Calculated properties

Task: estimate the RPBE//rev-vdW-DF2 result for the (021) surface of ZrSi2 in Cmcm (outer planes as cut: Zr/Zr/Si/Si at depths of 0.0/0.3/0.9/1.3 Å, axes: 3.7 × 14.8 × 3.7 Å) (remark: not checked against measurements).
Answer: work function φ 2.75 eV
When ZrSi2 (Cmcm) is measured, the work function is 3.8 eV (298 K).

Q: What does RPBE give for a Ti monomer on Al(111) (remark: the same calculation in r2SCAN+rVV10 missed its lab check on barriers)?
A: The Ed (hopping, easiest direction) is 0.151 eV.